According to DFT (PBEsol), Sc2GaAlSe6 (R3) has a harmonic average of the effective mass of holes over crystal directions of 0.312 m0.
At the PBE+D3(BJ) level, Al4TeSeS2 (P3m1) shows a harmonic average of the effective mass of holes over crystal directions of 0.300 m0.
At the DFT (r2SCAN) level, GeTiO4 (Cmmm) shows a harmonic average of the effective mass of holes over crystal directions of 1.658 m0, an arithmetic mean of the Voigt and Reuss shear moduli of 133.6 GPa, a Young's modulus (Voigt–Reuss–Hill average) of 338.3 GPa, a Poisson's ratio νH in the Hill approximation of 0.266 and a polycrystalline longitudinal sound velocity of 9.008 km s⁻¹.
At the DFT (PBEsol) level, Al8C4S3O (R3m) (+1% biaxial strain in the (0001) plane) (remark: doubtful) shows a harmonic average of the effective mass of holes over crystal directions of 0.460 m0.
At the AM05 level, Cs5RbCl6 (P2/m) (remark: doubtful) shows a harmonic average of the effective mass of holes over crystal directions of 1.529 m0.
At the DFT (PBEsol) level, Ba4TiSnO8 (C2/m) (remark: doubtful) shows a harmonic average of the effective mass of holes over crystal directions of 1.548 m0.
At the DFT (r2SCAN) level, γ-copper monobromide (F-43m) (+2% biaxial (111) strain at constant perpendicular cell length) shows a harmonic average of the effective mass of holes over crystal directions of 0.664 m0, a strain energy of 5.578 meV atom⁻¹ and a half-trace of the in-plane stress tensor (compression negative) of 2.045 GPa. Measurements on unstrained CuBr (F-43m) find a hole mass of 1.4 m_e (from emission band temperature shift, exciton-electron collision emission).
At the GFN1-xTB (tight binding) level, W4SeS7 (Cm) (-3% biaxial strain in the (100) plane) (remark: doubtful: it relaxed to a cell whose proportions differ from the given one's by over 8%) shows a harmonic average of the effective mass of holes over crystal directions of 1.051 m0, a strain energy of 24.34 meV atom⁻¹ and a half-trace of the in-plane stress tensor (compression negative) of -7.928 GPa.
At the DFT (PBE) level, a sheet of InCl3 (remark: doubtful) shows a harmonic average of the effective mass of holes over crystal directions of 2.177 m0.
At the PBE+D3(BJ) level, InGaSSe (Pm) (ε_[100] = +1.5%, uniaxial) shows a harmonic average of the effective mass of holes over crystal directions of 0.220 m0, a strain energy of 1.205 meV atom⁻¹ and a uniaxial stress σ (positive in tension) of 1.071 GPa.
At the DFT (r2SCAN) level, gamma-TaNO (+1.6% (001) biaxial strain) (remark: doubtful) shows a harmonic average of the effective mass of holes over crystal directions of 1.308 m0 and a strain energy of 10.10 meV atom⁻¹.
According to DFT (PBEsol), sodium hexafluoroindate (Na3InF6) (Fm-3m) (remark: doubtful) has a harmonic average of the effective mass of holes over crystal directions of 2.864 m0.